DFT results

| formula | symmetry | case | theory | remark | result |
|---|---|---|---|---|---|
| calcium-ferrite-type CaGa₂O₄(001) surface | - | top layer O, then O and 2 Ga, from the bulk band edges | HSE06 | - | valence band maximum below the vacuum level 6.28 eV |
| rhombohedral beta-copper thiocyanate | - | phosphorus atom occupying a sulfur lattice site (PS) | HSE06 | - | ε(-/0) − Ev 1.03 eV; Ec − ε(-/0) 2.39 eV |
| AlB2-type scandium diboride | - | single tellurium impurity atom | r2SCAN | it replaces B; with a chemical potential of -1.35 eV for the replaced atom | solution enthalpy referenced to the pure solute element 3.53 eV |
| β-silicon nitride | - | cerium atom occupying a silicon lattice site (CeSi) | r2SCAN with HSE06 band edges | further charges may be stable | photoluminescence linewidth at 300 K for recombination of a valence-band hole with the defect in charge state -1 0.59 eV |
| HgZnTe₂ | P4̄m2 | tellurium on the zinc site (TeZn) | r2SCAN+rVV10 with HSE06 band edges | further charges may be stable | unpaired electron count at charge +2 0.00; unpaired electron count at charge +1 1; unpaired electron count at charge 0 0.00 |
| SnₓY₁₋ₓTe (x = 0.733) | Fm3̄m | substitutionally disordered alloy | r2SCAN+rVV10 | The cell didn't keep the structure that is given, since its atoms moved up to 1.8 Å from their sites and it was strained by 9%, so its values are those of a distorted form | E_mix -4.7 meV per atom; alloy interaction parameter -0.048 eV per shared site; density 5.92 g/cm³; (V − V_Vegard)/V_Vegard 9.6 % |
| Y2WO6 | P2/c | (001) surface, ending in half a plane of Y over 2 O | r2SCAN | - | vertical relaxation of surface yttrium (negative towards the centre of the slab) -0.22 angstrom |
| TiO2-II | Pbcn | Cr on Ti's site | r2SCAN with HSE06 band edges | - | full width at half maximum of the emission band at 300 K for electron capture at charge 0 0.62 eV |
| NaCrF₆(101) surface | Pnma | top layer 2 F (out of 3 F), then F, F (out of 3 F) and Cr | r2SCAN+U | - | vertical relaxation of surface fluorine (negative towards the centre of the slab) -0.10 angstrom |
| rock-salt vanadium mononitride | - | neutral nitrogen vacancy (Vac_N), nitrogen chemical potential at its upper limit | r2SCAN | - | unrelaxed formation energy E_f 2.16 eV; change in total magnetic moment 1.3 μB |
| stannite CZGS | I4̄2m | antimony atom occupying a germanium lattice site (SbGe), at the defect's most favorable μ limit | r2SCAN with HSE06 band edges | - | formation energy at the VBM for charge state +1 0.75 eV; formation energy at the VBM for charge state 0 1.50 eV; formation energy at the VBM for charge state -1 2.78 eV |
| monosodium phosphoramidate | P6₃ | oxygen vacancy (VO), at the chemical potentials of the host's decomposition phases | r2SCAN with HSE06 band edges | further charges may be stable | formation energy at the VBM for charge state +1 -0.83 eV; formation energy at the VBM for charge state 0 1.49 eV |